Computed values

When TaRhCo (P63/mmc) is calculated with r2SCAN meta-GGA, the density of states within about 0.2 eV of the Fermi level is 0.906 states/eV per atom, the shear modulus (Hill average) is 99.18 GPa, the Young's modulus (Hill average) is 264.9 GPa, the elastic constant C11 is 446.9 GPa, the elastic constant C12 is 222.8 GPa and the elastic constant C13 is 155.5 GPa.
We ran DFT (PBEsol) on L12 Ir3Sc and found that its density of states within about 0.2 eV of the Fermi level is 1.016 states/eV per atom and its mean Fermi velocity is 4.058 10⁵ m/s.